First-principles data

trigonal TiSnTaS6 (#156), neutral Ti_{i} center, 36-atom supercell / PBE+D3(BJ) / density of electronic states g(E) within roughly 0.4 eV on either side of the Fermi level: 0.453 states/eV per atom